First-principles data

Mg on Ga's site next to interstitial Ga in beta-Ga2O3 (C2/m) (charge 0, on the Ga site with 6 O at 1.94 to 2.08 Å, atom: O with 3 Ga at 1.91 to 1.93 Å and 1 Mg at 2.23 Å, 2.2 Å from the defect) was studied in PBEsol ΔSCF on r2SCAN geometries (remark: such values missed their lab check), where its ΔEB(O 1s) relative to the same site in the perfect lattice equals -0.73 eV and its ΔEB(O 1s) relative to the perfect-crystal O site average equals -0.62 eV. Within HSE06 ΔSCF, an O atom (bonded to 2 Si at 1.62 to 1.64 Å with an angle of 149°; 2.0 Å from the defect's centre; at the Si/SiO2 interface at the channel's lower face) at a Si dangling bond (backed by two Si and one O) with added F (charge 0; 0.1 Å into the amorphous SiO2 from the Si/SiO2 interface at the channel's lower face) in a stack of HfO2/SiO2 on Si(001) (remark: atoms' shifts narrowly missed their lab check; one small model of the interface) is found to have an O 1s BE shift vs. the mean BE inside defect-free a-SiO2 on the channel's top surface of -1.03 eV. Within PBEsol ΔSCF on r2SCAN geometries, La on Zr's site next to Ta on Hf's site in HfZrO4 (Pc) (polar orthorhombic phase, Hf and Zr in alternate (001) planes, charge 0, atom: O with 1 Ta at 1.93 Å, 1 Zr at 2.13 Å and 1 La at 2.25 Å, 1.9 Å from the defect) (remark: such values missed their lab check) is found to have a ΔEB(O 1s) relative to the same site in the perfect lattice of 0.10 eV and a ΔEB(O 1s) relative to the perfect-crystal O site average of -0.12 eV. An O atom (bonded to H and C, and to Ti of the surface; donating an H bond to O) of intact adsorbed iPrOH on bare, unpassivated (101) surface of the anatase polymorph of TiO2 (coverage 0.86 per nm²) was studied in PBEsol ΔSCF on r2SCAN+rVV10 geometries (remark: not checked against measurements), where its O 1s core-level shift (CLS) vs. O bonded to H and C in gas-phase iPrOH equals 0.05 eV. Within PBEsol ΔSCF on r2SCAN geometries, Ge on Y's site next to interstitial H in cubic Y2O3 (Ia-3) (charge 0, on the Y site with 6 O at 2.28 Å, atom: O with 3 Y at 2.14 to 2.25 Å, 2.7 Å from the defect) (remark: such values missed their lab check) is found to have an O 1s core-level shift relative to the perfect crystal of -0.63 eV. An O atom (bonded to 2 Al at 1.80 to 1.81 Å and 1 In at 2.25 Å; 2.3 Å from the defect's centre; 1.1 Å into the amorphous Al2O3 from the interface) at an In dangling bond (backed by two P and one O) (charge +1; 0.6 Å into the InP from the interface) in a stack of Al2O3 on In-terminated InP(001) was studied in PBEsol ΔSCF on HSE06 geometries (remark: atoms' shifts narrowly missed their lab check; one small model of the interface; the defect has rebonded away from its first site), where its O 1s binding energy shift with respect to the same atom without the defect equals 0.54 eV, its initial-state term of ΔEB(O 1s) relative to the same atom in the defect-free model equals 0.65 eV and its screening part of the defect-induced O 1s core-level shift (same atom, with vs. without the defect) equals -0.11 eV. An oxygen vacancy next to hydrogen at an interstitial site in zircon-type hafnium(IV) silicate (charge +1, atom: O with 1 Si at 1.61 Å and 2 Hf at 2.19 to 2.23 Å, 2.4 Å from the defect) was studied in HSE06 ΔSCF on r2SCAN geometries (remark: such values missed their lab check; the H fills the vacancy), where its O 1s core-level shift relative to the perfect crystal equals 0.64 eV. An O atom (neighbours Ga at 1.89 Å (which has 4 O), Zn at 2.00 Å (4 O), Zn at 2.03 Å (4 O), Zn at 2.11 Å (5 O)) in amorphous Ga-Zn-O with Ga:Zn = 1:5 (defect-free, quenched sample 3) was studied in LAK ΔSCF on r2SCAN geometries (remark: not checked against measurements; a learned potential made the glass), where its O 1s core-level binding energy shift relative to the O average in the defect-free film equals 0.60 eV.